With r2SCAN shifted to the HSE06 gap + SOC, we obtain for BiAgS2 (C2/c) an index of refraction for a-polarized light (589 nm) of 4.23, a refractive index at 589 nm for light polarized along b of 4.31 and a RI (λ = 589 nm, ⊥ ab plane) of 4.82.
Calculations on D03 Fe3Ge with r2SCAN yield a mean Fe Bader volume of 11.1 Å^3 and a mean Ge Bader volume of 14.2 Å^3.
With r2SCAN+U, we obtain for CoBPO6H2 (P3121) a boron electric field gradient (Vzz) of -0.62 ×10²¹ V/m², a η of the EFG at B of 0.56, a B quadrupolar coupling constant CQ (absolute value) of 0.612 MHz, a highest pure quadrupole resonance frequency of boron of 0.321 MHz, a phosphorus electric field gradient (Vzz) of -2.65 ×10²¹ V/m² and a η of the EFG at P of 0.58.
With r2SCAN, we obtain for TiTaWAl (P4mm) (remark: metallic, and in good metals electrons carry most of the heat) an electronic contribution to the thermal conductivity at room temperature (Wiedemann–Franz law) of 15 W/mK, a ratio of bulk modulus to shear modulus of 2.27, a speed of sound (longitudinal) of 5.03 km/s, a transverse sound velocity of 2.65 km/s, an average sound velocity of 2.96 km/s, a Debye temp. of 347 K and a minimal lattice thermal conductivity (k_min) of 0.89 W/mK.
With r2SCAN, we obtain for Pr3SbO7 (Cmcm) a ratio of bulk modulus to shear modulus of 1.81, a speed of sound (longitudinal) of 5.95 km/s, a transverse sound velocity of 3.35 km/s, an average sound velocity of 3.73 km/s, a Debye temp. of 453 K and a minimal lattice thermal conductivity (k_min) of 1.2 W/mK.
With r2SCAN+U, we obtain for CeBr3 (P63/m) a magnetization M of 0.25 Bohr magnetons per atom.
Calculations on C18H20Cl6N2Si2 (P-1) with r2SCAN+rVV10 yield an E_f of -0.29 eV per atom.
With r2SCAN, we obtain for Y3Rh4B4C3 (I4/mmm) an ε1 at 633 nm of 0.46 and a dielectric loss factor ε″ at 633 nm wavelength of 15.
Calculations on TaZrN3 (Pnma) with r2SCAN yield a Zr 4d PDOS per atom integrated over occupied states of 2.1, an occupied Zr 4d band centre relative to the VBM of -3.96 eV, a Ta 5d PDOS per atom integrated over occupied states of 2.6, an occupied Ta 5d band centre relative to the VBM of -4.32 eV, a N 2p PDOS per atom integrated over occupied states of 4.1 and an occupied N 2p band centre relative to the VBM of -3.48 eV.
With r2SCAN+U+rVV10, we obtain for WRb2Br5Cl (Fmm2) a chlorine electric field gradient (Vzz) of 11.3 ×10²¹ V/m², a η of the EFG at Cl of 0.54, a Cl quadrupolar coupling constant CQ (absolute value) of 22.2 MHz and a highest pure quadrupole resonance frequency of chlorine of 11.6 MHz.
Calculations on InKP2O7 (P21/c) with r2SCAN shifted to the HSE06 gap yield an E_onset (direct absorption, α = 1/μm) of 6.93 eV, a computed blueshift of the absorption onset from the bandgap of 0.92 eV, an E_onset (direct absorption, α = 10/μm) of 7.67 eV, an α_dir(589 nm) of 0.00 per μm and a limiting efficiency of a 0.5-micrometre-thick solar cell based on the direct absorption spectrum of 0.0 %.
Calculations on PbAgAsS3 (P21/c) with r2SCAN yield an electron effective mass at 14° from [10−1] of 0.48 mₑ, an effective electron mass in the b direction of 0.67 mₑ and an electron effective mass at 2° from [101] of 1.0 mₑ.
With r2SCAN+rVV10, we obtain for TiSmCsS4 (P21/m) a cell volume per atom of 28.4 Å³/atom.
With r2SCAN, we obtain for Nb3ScBi6O18 (P1) a conduction-band density-of-states effective mass of 2.0 mₑ, a Nc at room temperature of 7.4e+19 per cm³, an energy of the next conduction band above the lowest one of 0.40 eV, an effective mass of holes of 5.4 mₑ, a DOS effective mass m*_DOS (holes) of 7.6 mₑ and a NV (300 K) of 5.3e+20 per cm³.
With r2SCAN, we obtain for Zn3Ca2 (Cmcm) a volume-normalized absorption cross section of a small nanosphere in water (400–700 nm) of 34 μm²/μm³ and a volume-normalized absorption cross section of a small nanosphere in water (700–1350 nm) of 4.0 μm²/μm³.
Calculations on AgCe2CsS5 (I4/mcm) with r2SCAN + SOC yield a SOC-induced valence-band spin splitting of 0.00 meV, a linear-in-k valence-band spin-splitting parameter of 0.00 eV Å, a conduction-band spin splitting of 0.00 meV and a linear spin-splitting coefficient of the conduction band of 0.00 eV Å.